First-principles data

According to PBEsol on HSE06 geometries, W<sub>Hf</sub> in hafnium oxide HfO<sub>2</sub> (space group Pca2<sub>1</sub>, #29) (charge +1, spin 1/2, about C1 symmetry, nucleus: O with 1 W at 2.01 Å and 3 Hf at 2.15 to 2.36 Å, 2.01 Å from the atom with the most spin) (remark: the electron may be partly the host's own) has a ¹⁷O isotropic hyperfine coupling constant of 2.00 MHz, a ¹⁷O anisotropic hfi parameter (A∥ − a)/2 of -4.03 MHz, an e²qQ/h for ¹⁷O of -2.57 MHz and an integrated spin magnetization in the atom's Voronoi volume of 0.029 electrons. At the HSE06 on r2SCAN geometries level, an O atom (bonded to 2 Ga and 1 Zn; 3.22 Å from the defect) at an O vacancy (charge 0; the missing O was bonded to 1 In, 1 Ga and 1 Zn; nearest metals Zn at 1.5 Å, Ga at 1.7 Å, In at 2.5 Å, In at 3.1 Å and Ga at 3.4 Å) in amorphous indium gallium zinc oxide with an atomic ratio of In:Ga:Zn = 3:2:1 (remark: such values missed their lab check; a learned potential made the glass) shows a ¹⁷O QCC (C_Q) of 4.38 MHz. At the RPBE ΔSCF on r2SCAN+rVV10 geometries level, an O atom (bonded to C, and to Ru of the surface; accepting an H bond from O) of intact adsorbed 2,2,6,6-tetramethyl-3,5-heptanedione (enol) on Ru(0001) slab with an ordered (2×2) overlayer of O adatoms in threefold hcp positions (¼ monolayer) (areal coverage of 0.57 per square nanometer) (remark: its lab check passed, but had no case like this) shows an O 1s binding energy (referenced to the Fermi level, calibrated to one measured line) of 531.17 eV. At the r2SCAN+rVV10 level, a neutral Al atom on C's site in H-covered diamond(001)-2×1 (1.01 nm² cell) (remark: this method missed its lab check; includes a rearrangement of the surface) shows an E(top layer) − E(layer 9) of -5.37 eV and an energy of the atom in the third layer under a dimer row relative to the ninth layer of -0.75 eV. According to r2SCAN+rVV10 on rev-vdW-DF2 geometries, an ordered monolayer of the carboxylic acid C11H5F17O2 (R-COOH → RCOO* + H*, R = 1H,1H,2H,2H-perfluorodecyl, H* on a surface anion) on ZrO<sub>2</sub>(001) (monoclinic, clean surface) (surface density 3.73 molecules per nm², 1 in each cell) (remark: not checked against measurements; the surface may rebuild to a lower form; includes a rearrangement of the surface) has a reaction energy per molecule relative to the uncoated surface and gas-phase molecules (negative = favorable) of -3.33 eV. At the r2SCAN on HSE06 geometries level, the Li<sub>Al</sub>-Be<sub>Al</sub> complex in aluminum nitride AlN (charge -1, spin 1, about C1 symmetry, nucleus: N with 1 Be at 1.78 Å, 2 Al at 1.89 to 1.91 Å and 1 Li at 2.18 Å, with the most spin) (remark: in a test radical the isotropic part was over 25% off the all-electron value) shows an a<sub>iso</sub>(¹⁴N) of 21.5 MHz and a dipolar hyperfine coupling T of ¹⁴N (A∥ = A<sub>iso</sub> + 2T) of 17.4 MHz. According to ωB97X-D3(BJ), the post-reaction complex of the ligand exchange WBr5 + Al(C2H5)3 → W(C2H5)Br4 + Al(C2H5)2Br in the gas phase (spin multiplicity 2) has a N<sub>α</sub> − N<sub>β</sub> on the first reactant fragment of 1.01. According to B3LYP-D4/C-PCM, the second transition state in the aqueous cleavage of the Mo-O bond of MoO2(OH)-OMoO2OH (a cluster model of MoO3) by HF (3 further explicit waters, etchant at 1 mol/L, a path on which the metal first binds the new group; at this point: Mo-O breaks and H transfer) has a length of the Mo–O bond to the leaving group of 2.593 angstrom and an unsigned wavenumber of the imaginary mode of 641 cm^-1. At the RPBE//rev-vdW-DF2 level, MoF<sub>6</sub>* dissociation into MoF<sub>5</sub>* and F* on the Si-terminated (112) surface of tetragonal MoSi<sub>2</sub> with 6.5 preadsorbed Cl atoms per nm² (surface cell area 1.24 nm²) (remark: the surface itself rearranges; the layer rearranges into a higher form than its reference, and a lower one may exist; may include a further rebuilding of the surface; any barrier to entering the layer is left out) shows a transition-state energy referenced to the vapour-phase reactant of 0.28 eV. According to DFT-r2SCAN, an In atom (bonded to 4 O and 1 H; to 5 O without the defect; 2.16 Å from the defect) at an O vacancy holding one H (charge -1; as H on metal; the missing O was bonded to 3 In; nearest metals In at 1.9 Å, In at 2.2 Å, In at 2.2 Å, Zn at 3.5 Å and Zn at 3.5 Å) in amorphous indium gallium zinc oxide with an atomic ratio of In:Ga:Zn = 3:1:2 (remark: not checked against measurements; a learned potential made the glass; it may ionize in a larger cell; metals trap two of the electrons, and in HSE06 such forms are almost never as stable as charge +1; includes a lasting rearrangement of the glass; without the cell's charged background, about 0.2 eV higher per unit of positive charge; with the core hole its sign may differ) has an In 1s binding energy shift in the initial-state approximation, relative to the In mean in the pristine film of 0.70 eV and an initial-state indium 1s core-electron binding energy minus that of the same atom without the defect of 0.53 eV. At the r2SCAN on HSE06 geometries level, the Zr<sub>Al</sub>-C<sub>Al</sub> complex in sapphire (Al<sub>2</sub>O<sub>3</sub>) (charge -1, spin 1/2, about C1 symmetry, nucleus: Al with 6 O at 1.81 to 2.04 Å, 3.13 Å from the atom with the most spin) (remark: this charge is never the stable one; the isotropic part lacks core polarization) shows an a<sub>iso</sub>(²⁷Al) of 18.5 MHz and a b(²⁷Al) = (A<sub>∥</sub> − A<sub>iso</sub>)/2 of 1.74 MHz. At the PBEsol + Landauer transport level, NiAl (CsCl-type) Σ9[1-10](221) STGB with Ru on Ni sites (areal solute density 4.06 atoms/nm²) (remark: the same calculation in r2SCAN missed its lab check on pure metals' clean boundaries; a lower structure may exist; the solute hardly binds there; the solute's site lies off the boundary plane; may not be converged) shows a solute-induced increase in specific grain boundary resistance of 0.030 fΩ m², a RA of 1.10 fΩ m², an average probability of electron reflection of 53.9 % and a specific Landauer conductance (per unit area) of 0.4914 ×10¹⁵ S/m². At the B3LYP-D4/C-PCM with 12 explicit outer waters level, aqueous-phase [Ru(H<sub>2</sub>PO<sub>4</sub>)(OH)<sub>3</sub>(H<sub>2</sub>O)<sub>2</sub>] (octahedral, triplet, ligand bound by 1 phosphoryl O, protonated at phosphoryl O ×2; ligand, in any protonation state: phosphate) shows a d<sub>av</sub>(Ru–O_phosphoryl) of 2.034 angstrom, a mean Ru–O(hydroxido) bond length of 1.937 angstrom, a mean ruthenium–oxygen distance for inner-sphere water ligands of 2.122 angstrom, a number of solute–outer water hydrogen bonds with the solute as donor of 7 and a number of solute–outer water hydrogen bonds with the solute as acceptor of 6. At the r2SCAN+rVV10 level, Li-Ta codoped zincblende AlN with 8.33% and 8.33% of the cations replaced, respectively (cell and ions relaxed to zero stress, single Al<sub>40</sub>Li<sub>4</sub>Ta<sub>4</sub>N<sub>48</sub> SQS cell) shows a N effective coordination number of 3.9 and a mean bond distance of N to its bonded neighbours of 1.904 angstrom. At the TASK level, an O vacancy with 2 added H near the interface of Al<sub>2</sub>O<sub>3</sub> on As-terminated GaAs(001) (1.8 Å inside the amorphous Al<sub>2</sub>O<sub>3</sub> layer from interface 1, the top As-terminated (001) GaAs face) (remark: one site in one model; one charge is only metastable; the passivant doesn't stay bonded at the defect; its depth differs with its charge; the same calculation in HSE06 missed its lab check) shows a thermodynamic charge-state transition energy (+2/0) from the valence band top of GaAs of -2.13 eV and a thermodynamic charge-state transition energy (+1/0) from the valence band top of GaAs of -4.82 eV. At the DFT-r2SCAN level, Pd-for-Ru substitution in amorphous Ru<sub>70</sub>Ta<sub>30</sub> (sample mean, one value per site) (remark: this method missed its lab check; a learned potential made the glass; sites were chosen for an easy hop of the host's atom) shows a vacancy-hop activation energy relative to Ru self-diffusion (migration barrier difference minus binding energy) of -0.52 eV. At the transition-state theory with Eckart tunneling on PBE0-D3(BJ)//ωB97X-D3(BJ) level, the gas-phase protolysis of the rhodium hexafluoroacetylacetonate Rh(hfac)(CO)<sub>2</sub> by HCl to RhCl(CO)<sub>2</sub> + enol Hhfac (Hhfac: hexafluoroacetylacetone (enol), hfac: hexafluoroacetylacetonate) (remark: the same calculation in ωB97M-V missed its lab check on rates) shows a log₁₀ of the rate coefficient in cm³ molecule⁻¹ s⁻¹ at 100 °C in the high-pressure limit of -20.6, a log₁₀ of the rate coefficient in cm³ molecule⁻¹ s⁻¹ at 200 °C in the high-pressure limit of -18.9, a log₁₀ of the rate coefficient in cm³ molecule⁻¹ s⁻¹ at 300 °C in the high-pressure limit of -17.8 and a log₁₀ of the rate coefficient in cm³ molecule⁻¹ s⁻¹ at 400 °C in the high-pressure limit of -17.0. At the harmonic transition-state theory on r2SCAN+rVV10//rev-vdW-DF2 level, the elementary reaction HCN* → CH* + N* on Si-terminated WSi<sub>2</sub>(112) (tetragonal phase) at a preadsorbed Si coverage of 14.5 nm⁻² (surface cell area 1.24 nm²) (remark: the same calculation in rev-vdW-DF2 missed its lab check on clean surfaces' barriers; an adsorbed state may be short-lived; the surface itself rearranges; the search may have missed a lower arrangement of the layer) shows a log10 of the forward rate constant in s⁻¹ at 200 °C of 11.7, a log10 of the forward rate constant in s⁻¹ at 300 °C of 11.9 and a log10 of the forward rate constant in s⁻¹ at 400 °C of 12.0. According to TASK on r2SCAN geometries, α-Ga<sub>2</sub>O<sub>3</sub>:Mo (R-3c) with Mo_Ga on 3.12% of Ga sites, 1.3×10²¹ cm⁻³ (periodically repeated neutral dopants, lattice constants fixed at the undoped r2SCAN values, no SOC) (remark: not checked against measurements; other states lie between the host-like edges) has a theoretical doped-minus-undoped band gap difference using the host-like band edges of 0.130 eV. According to LAK on r2SCAN geometries, an In atom (with a share of the trapped electrons; neighbours O at 2.11, 2.12, 2.17 and 2.20 Å; nearest metal Zn at 2.60 Å; 2.17 Å from the defect) at an O vacancy with one H 3.7 Å away (charge -1; as H on metal; the missing O was bonded to 1 In, 1 Ga and 2 Zn; the metals nearest to the vacant site are Zn at 1.6 Å, In at 2.0 Å, In at 2.2 Å, Zn at 2.3 Å and Ga at 3.0 Å) in amorphous indium gallium zinc oxide with an atomic ratio of In:Ga:Zn = 4:2:3 (remark: such values missed their lab check, which had only other elements; a learned potential made the glass; it may ionize in a larger cell; metals trap two of the electrons, and in HSE06 such forms are almost never as stable as charge +1) has a nuclear quadrupole interaction constant C_Q(¹¹⁵In) of -188 MHz and a quadrupolar asymmetry parameter η<sub>Q</sub> of 0.28. According to B2GP-PLYP-D3(BJ)//ωB97X-D3(BJ), gaseous VCp(OH) (name: (cyclopentadienyl)(hydroxo)vanadium) (remark: not checked against measurements; the ion is at best metastable) has an electron affinity E(optimized neutral) − E(optimized anion) of -0.31 eV and a negative-ion vertical detachment energy of 0.26 eV. According to DD-r2SCAN, B on C's site next to Ge on Si's site in 4H-SiC (space group P63mc) (in its lowest form at each charge) (remark: the spin is unsure; not checked against measurements) has a relaxation volume ΔV<sub>rel</sub> of the +1 charge state, Fermi energy at the valence band edge of 7.3 Å3, a charge-state +1 relaxation volume, Fermi level pinned to the conduction band edge of 7.8 Å3, a dΔE_f/dε for (001) in-plane biaxial strain (positive in tension), q = +1, ε<sub>F</sub> = 0 at the VBM of -145 meV/%, a strain derivative of the defect formation energy for uniaxial stress along [100] (tensile strain positive), charge state +1, E<sub>F</sub> at the VBM, minimum over defect orientations of -66 meV/% and a strain coefficient of the formation energy (tension positive) for uniaxial loading along [100] with free lateral relaxation, most positive over orientations, charge +1, Fermi level at E<sub>V</sub> of -54 meV/%. At the RPBE on r2SCAN geometries level, Nb impurity in tantalum carbide Ta<sub>2</sub>C (space group P-3m1, #164) (chemical-potential range limited by precipitation of the pure elements or by vacancies forming spontaneously, without other compounds as competing phases) (remark: not checked against measurements; a lower, disordered structure isn't counted; this route is in doubt) shows a Ta-rich equilibrium activation enthalpy of interstitial diffusion, with its most stable site as the zero of energy of 10.48 eV and a C-rich equilibrium activation enthalpy of interstitial diffusion, with its most stable site as the zero of energy of 11.47 eV. At the HSE06 on r2SCAN geometries level, a Ga atom (bonded to 4 O; 3.87 Å from the defect) at interstitial H (charge +1; as a hydroxyl; nearest metals Zn at 2.3 Å, Ga at 2.4 Å, Zn at 2.5 Å, Ga at 2.7 Å and Ga at 3.2 Å) in amorphous gallium zinc oxide with an atomic Ga:Zn ratio of 2:1 (remark: such values missed their lab check; a learned potential made the glass; includes a lasting rearrangement of the glass) shows a NQCC C_Q for Ga-71 of 27.3 MHz. According to optB88-vdW//rev-vdW-DF2, the reaction PtF6(g) + 3/2 (CH3)2NNH2(g) → Pt(s) + CH3NCH2(g) + HCN(g) + 1/2 N2(g) + 6 HF(g) (remark: this method missed its lab check, putting depositions too far uphill) has a ΔE<sub>elec</sub> of reaction of -6.41 eV, a Gibbs free energy of reaction at 200 °C and 1 bar partial pressure of each gas of -10.97 eV, a Gibbs free energy of reaction at 300 °C and 1 bar partial pressure of each gas of -11.83 eV and a Gibbs free energy of reaction at 400 °C and 1 bar partial pressure of each gas of -12.70 eV. At the transition-state theory with Eckart tunneling on PW6B95-D3(BJ)//ωB97X-D3(BJ) level, the bimolecular gas-phase exchange SnH<sub>3</sub>(CH<sub>3</sub>) + BH<sub>3</sub> → SnH<sub>4</sub> + BH<sub>2</sub>CH<sub>3</sub> (remark: not checked against measurements) shows a log₁₀ of the rate coefficient in cm³ molecule⁻¹ s⁻¹ at 100 °C in the high-pressure limit of -17.8, a log₁₀ of the rate coefficient in cm³ molecule⁻¹ s⁻¹ at 200 °C in the high-pressure limit of -16.8, a log₁₀ of the rate coefficient in cm³ molecule⁻¹ s⁻¹ at 300 °C in the high-pressure limit of -16.1 and a log₁₀ of the rate coefficient in cm³ molecule⁻¹ s⁻¹ at 400 °C in the high-pressure limit of -15.6. At the DFT-r2SCAN level, Mg on Al's site in GaAl3P4 (space group P-43m) (an ordered alloy) shows a no. of unpaired electrons for defect charge 0 of 1 and a no. of unpaired electrons for defect charge -1 of 0.0. According to PBEsol ΔSCF on HSE06 geometries, an O atom (bonded to 2 Zn at 1.97 to 2.29 Å and 2 In at 2.14 to 2.21 Å; 2.6 Å from the defect's centre; 3.2 Å into the amorphous In3GaZn2O8 from the interface) at an O vacancy (charge 0; 5.2 Å into the amorphous In3GaZn2O8 from the interface) in a stack of amorphous Al2O3 on amorphous In3GaZn2O8 (remark: atoms' shifts narrowly missed their lab check; one small model of the interface) has an O 1s core-level shift relative to the same atom in the defect-free structure of -0.01 eV, an O 1s ΔBE, initial-state part (with defect minus without, same atom) of 0.24 eV and a final-state component of the O 1s CLS vs. the same atom in the defect-free cell of -0.25 eV. At the optB88-vdW//rev-vdW-DF2 level, the reaction H2O* → OH* + H* on Rh(111) precovered with 1.9 (Cp) per nm² (1.57 nm² cell) (remark: the same calculation in rev-vdW-DF2 missed its lab check on clean surfaces' barriers; it binds differently on the clean surface; the clean surface's cell may differ in width) shows a change in transition-state energy from the clean surface, with both energies relative to the gas of -0.09 eV. According to DFT-PBEsol, randomly placed In atoms on Mo sites in Mo (space group Im-3m) (12.0 per 100 lattice sites) has a shortest In–In distance of 2.78 angstrom, a shortest In–Mo distance of 2.72 angstrom and a shortest Mo–Mo distance of 2.51 angstrom. According to DFT-r2SCAN, interstitial C at the coincidence interface of Si-terminated CoSi2(111) with bcc Ta(110) (one solute atom per 1.22 nm², matched at 5:8 surface cells, rotated by 24.7°, Ta strained by 0.5% and -1.5%) (remark: not checked against measurements; an idealized interface, with no sites tried inside the Ta; it's nearly two separate defects in one place; on the faces it's nearly two separate defects; the conductor would break within itself first) has a free-surface segregation energy from its most stable form, which pushes one Co off its site into an interstice, in bulk CoSi2 (negative if bound) (solute on the CoSi2 fracture surface) of -1.30 eV. At the B3LYP-D4/C-PCM with 12 explicit outer waters level, [Ti(C<sub>2</sub>H<sub>3</sub>O<sub>3</sub>)(OH)(H<sub>2</sub>O)<sub>4</sub>]²⁺ in aqueous solution (octahedral, singlet, ligand bound by 1 alcohol O, protonated at carboxyl O; ligand, in any protonation state: glycolate) shows an average titanium–alcohol O bond length of 1.794 angstrom, a mean Ti–O(hydroxido) bond length of 1.776 angstrom, a mean titanium–oxygen distance for inner-sphere water ligands of 2.092 angstrom, a number of solute–outer water hydrogen bonds with the solute as donor of 9 and a number of solute–outer water hydrogen bonds with the solute as acceptor of 1.